Calculations on gaseous WO2H (name: hydridodioxotungsten) with binary-encounter-Bethe (BEB) theory on Hartree-Fock orbitals with an ωB97M-V threshold (remark: not checked against measurements; Hartree-Fock's electronic state may differ from DFT's) yield a rate coefficient for ionization by electron impact (Maxwell–Boltzmann distribution, k_BT_e = 2 eV) of 1e-16 m³/s, a rate coefficient for ionization by electron impact (Maxwell–Boltzmann distribution, k_BT_e = 3 eV) of 9.6e-16 m³/s, a rate coefficient for ionization by electron impact (Maxwell–Boltzmann distribution, k_BT_e = 5 eV) of 7.2e-15 m³/s and a rate coefficient for ionization by electron impact (Maxwell–Boltzmann distribution, k_BT_e = 10 eV) of 4.2e-14 m³/s.